{"formula": "(11-20)-oriented Cl6CoLiRb2 surface", "sg": "P-3m1", "case": "film 13.7 angstroms in thickness", "xc": "PBEsol", "γ_surf [J m-2]": 0.2}
{"formula": "(110)-oriented Au5LaY4 surface", "sg": "P4/mmm", "case": "film 7.5 angstroms in thickness", "xc": "HISS", "remark": "doubtful: it includes the strain energy of another functional's geometry", "γ_surf [J m-2]": 1.0}
{"formula": "AuGaTe2", "sg": "Ibam", "xc": "HSE06+D3(BJ)", "average electron effective mass [m₀]": 0.15}
{"formula": "Co4CuNi5", "sg": "Cm", "xc": "r2SCAN", "theoretical E_gap [eV]": 0.0}
{"formula": "ε-InSe", "sg": "P-6m2", "case": "selenium-site phosphorus (P_{Se}) (site 1 of 2), site fraction 1/16", "xc": "PET-OMat-S+D3(BJ) (machine-learned potential)", "substitution energy E_sub [eV]": 1.5}
{"formula": "(100)-oriented Ag2S2SeSn surface", "sg": "Cmc2_1", "case": "film 12.2 angstroms in thickness", "xc": "PET-MAD-S 1.6 (machine-learned potential)", "γ_surf [J m-2]": 0.2}
{"formula": "PdAl2", "sg": "Fm-3m", "case": "Co substituting for Pd, 1 in 8", "xc": "HSE06", "density of states within about 0.4 eV of the Fermi energy [states/eV per atom]": 0.358}
{"formula": "MnPd6TiZn8", "sg": "I4/mmm", "xc": "PBEsol", "remark": "doubtful", "V/N [Å³/atom]": 14}
{"formula": "MgCd2Se3", "sg": "Cm", "case": "S substituting for Se (site 2 of 6), 1 in 12", "xc": "PBEsol", "remark": "doubtful: it relaxed to a cell whose proportions differ from the given one's by over 8%", "substitution energy E_sub [eV]": -0.2}
{"formula": "PSb3Te4Y8", "sg": "R-3m", "case": "neutral vacant tellurium site (Va_{Te}) (site 1 of 2), 32-site supercell", "xc": "LDA", "density of states within about 0.4 eV of the Fermi energy [states/eV per atom]": 0.482}
{"formula": "CoMg2RuSb2", "sg": "C2/c", "case": "cobalt-site iron (Fe_{Co}), site fraction 1/4", "xc": "HSE06", "density of states within about 0.4 eV of the Fermi energy [states/eV per atom]": 0.260, "spin polarization near the Fermi level [%]": 32.17, "net spin magnetisation per cell [μ_B]": 7.15, "maximum site-projected spin moment [μ_B]": 3.184}
{"formula": "(001)-oriented As4Ca3Pd2 surface", "sg": "C2/m", "case": "film 16.1 angstroms in thickness", "xc": "HSE12s+SOC", "remark": "doubtful: it includes the strain energy of another functional's geometry", "γ_surf [J m-2]": 0.8}
{"formula": "GeRu2SiY", "case": "film, in (100) orientation,, thickness ≈ 8 Å, Fe substituted for the outermost Ru", "xc": "PBEsol", "mean nearest-neighbour (NN) spacing [angstrom]": 2.430, "vertical distance between the top and bottom atoms [angstrom]": 6.460, "nearest-neighbour distance from a substitution site to the rest of the slab [angstrom]": 2.244}
{"formula": "Fr2NiCl6", "sg": "Fm-3m", "xc": "PBEsol", "theoretical smallest direct gap [eV]": 0.838}
{"formula": "LiInI4O12", "case": "Ti substituting for I (site 2 of 2) in a sheet, 1 in 8", "xc": "r²SCAN+D3(BJ)-ATM", "remark": "doubtful", "E_vac − E_CBM [eV]": 5.5}
{"formula": "W7Ag", "sg": "Cmmm", "case": "(100) surface, 4.7 Å film", "xc": "PET-MAD-S 1.6 (machine-learned potential)", "γ_surf [J m-2]": 3.7}
{"formula": "Ca2MgSe3", "sg": "Immm", "case": "selenium-site sulfur (S_{Se}) (site 2 of 2), site fraction 1/15", "xc": "evGW0@r²SCAN", "theoretical maximum gap around the Fermi energy [eV]": 3.473, "theoretical energy gap between occupied and unoccupied states [eV]": 3.473}
{"formula": "YAgSe2", "sg": "P-3m1", "xc": "r2SCAN", "average electron effective mass [m₀]": 0.63}
{"formula": "(001)-oriented AlIn2 surface", "sg": "C2/c", "case": "film 8.9 angstroms in thickness", "xc": "r²SCAN+D3(BJ)-ATM+SOC", "remark": "doubtful", "density of states within about 0.2 eV of the Fermi energy [states/eV per atom]": 0.379}
{"formula": "C3N3Nb5W", "sg": "P3m1", "case": "nitrogen-site oxygen (O_{N}) (site 2 of 3), site fraction 1/12", "xc": "r2SCAN", "substitution energy E_sub [eV]": -0.9}
{"formula": "LaPd5Al2", "sg": "I4/mmm", "xc": "PET-MAD-S 1.6 (machine-learned potential)", "V/N [Å³/atom]": 17}
{"formula": "AsBr6CdTl", "sg": "P312", "case": "neutral native bromine interstitial (Br_{i}), relative to the pure elements, supercell of 27 atoms", "xc": "MS-B86bl", "remark": "doubtful: it includes the strain energy of another functional's geometry", "defect formation energy [eV]": 1.6}
{"formula": "As2S2Se", "case": "arsenic-site lead (Pb_{As}) (site 2 of 2) in a sheet, site fraction 1/8", "xc": "mBEEF", "remark": "doubtful", "E_vac − EF [eV]": 6.2}
{"formula": "AlCo2Cu2", "sg": "R-3m", "xc": "r2SCAN", "incompressibility [GPa]": 186}
{"formula": "B2NP", "sg": "P-4m2", "case": "(100) surface, 13.0 Å film", "xc": "HISS", "theoretical E_gap [eV]": 1.5}
{"formula": "CuO", "sg": "I4/m", "case": "(100) surface, 6.8 Å film", "xc": "r2SCAN", "density of states within about 0.2 eV of the Fermi energy [states/eV per atom]": 0.595}
{"formula": "Mg4Sr3Y", "sg": "P4/mmm", "case": "neutral vacant yttrium site (Va_{Y}), 32-site supercell", "xc": "HSE06", "density of states within about 0.4 eV of the Fermi energy [states/eV per atom]": 0.728}
{"formula": "chalcopyrite CuInS2", "case": "copper-site titanium (Ti_{Cu}), 10% Ti doping", "xc": "PBEsol+DMFT", "largest long-lived d-shell local moment in the paramagnetic state [μ_B]": 1.842, "maximum instantaneous local moment of a d shell [μ_B]": 2.080}
{"formula": "C15 TiCo2", "sg": "Fd-3m", "xc": "r²SCAN+rVV10", "density of states within about 0.4 eV of the Fermi energy [states/eV per atom]": 1.324}
{"formula": "NbReS4", "sg": "P-1", "case": "sheet, 1 layer", "xc": "HSE06+D3(BJ)", "remark": "doubtful: this k-mesh is coarse for a metal", "IP [eV]": 6.3}
{"formula": "SrRh2", "sg": "P63/mmc", "case": "(10-10) surface, 9.3 Å film", "xc": "r2SCAN", "γ_surf [J m-2]": 1.1}
{"formula": "CNS2Sc4", "sg": "P2/m", "xc": "r²SCAN+D3(BJ)", "theoretical E_gap [eV]": 0.0}